DFT results

Within transition-state theory on rev-vdW-DF2//r²SCAN+rVV10, the reaction [C4H9S]* + Hf(MeCp)2Me(OMe) → Me* + [C4H9S]Hf(MeCp)2(OMe) (Hf(MeCp)2Me(OMe) = methoxo(methyl)bis(methylcyclopentadienyl)hafnium) at a full inhibitor layer of butanethiol (bound by BuSH → C4H9S* + ½ H2; 6.1 per nm²), less one molecule per cell, on bare W(110) slab (surface cell area 1.48 nm², p = 10 Pa) (remark: not checked against measurements; from a constrained structure, not a true saddle; the final products' energy is unknown; the reference layer relaxed to a lower form; with estimated vibrations) is found to have a log10(net TOF / s⁻¹) at 150 °C, without competing reactions of -62.4, a log10(net TOF / s⁻¹) at 250 °C, without competing reactions of -51.5 and a log10(net TOF / s⁻¹) at 350 °C, without competing reactions of -44.0. Within transition-state theory on ωB97M-V//r²SCAN+rVV10, the reaction O-[C3H9Si]* + Si(NCO)4 → O-Si(NCO)3* + [C3H9Si]NCO at a full inhibitor layer of (dimethylamino)trimethylsilane (bound by SiMe3(NMe2) + H* → SiC3H9* + C2H7N; 2.8 per nm²) on a-SiO₂ with a surface OH coverage of 4.1 per nm² (surface cell area 1.45 nm², p = 10 Pa) (remark: not checked against measurements; an unconfirmed saddle; one patch of a glass that a learned potential made; the separated products may be too high; the slab has a lower form; with estimated vibrations) is found to have a log10(net TOF / s⁻¹) at 150 °C, without competing reactions of -22.6, a log10(net TOF / s⁻¹) at 250 °C, without competing reactions of -19.0 and a log10(net TOF / s⁻¹) at 350 °C, without competing reactions of -16.6. The reaction Ru(EtCp)2 → C14H17Ru* + H* (by C-H scission, on the surface's metal atoms; Ru(EtCp)2 = bis(ethylcyclopentadienyl)ruthenium) at a full inhibitor layer of (dimethylamino)dimethyl(octyl)silane (bound by SiMe2(nOct)(NMe2) → SiC12H28N* + ½ H2; 1.1 per nm²), less one molecule per cell, on clean TiN(100) surface (surface cell area 1.78 nm², p = 10 Pa) was studied in transition-state theory on optB88-vdW//r²SCAN+rVV10 (remark: not checked against measurements; assumes that the H is carried off; its electronic state is in doubt; with estimated vibrations), where its log10(net TOF / s⁻¹) at 150 °C, without competing reactions equals -3.0, its log10(net TOF / s⁻¹) at 250 °C, without competing reactions equals -1.5 and its log10(net TOF / s⁻¹) at 350 °C, without competing reactions equals -1.4. The reaction Ru(tmm)(CO)3 → C7H5O3Ru* + H* (by C-H scission; Ru(tmm)(CO)3 = tricarbonyl(trimethylenemethane)ruthenium) at a full inhibitor layer of 1-hexene (bound by BuCHCH2 → C6H11* + ½ H2; 4.4 per nm²) on bare Ru(0001) slab (surface cell area 1.57 nm², p = 10 Pa) was studied in transition-state theory on r²SCAN+rVV10 (remark: not checked against measurements; an unconfirmed saddle; assumes that the H is carried off; the inhibitors move aside, over an unknown barrier; with estimated vibrations), where its log10(net TOF / s⁻¹) at 150 °C, without competing reactions equals -19.4, its log10(net TOF / s⁻¹) at 250 °C, without competing reactions equals -15.9 and its log10(net TOF / s⁻¹) at 350 °C, without competing reactions equals -13.5.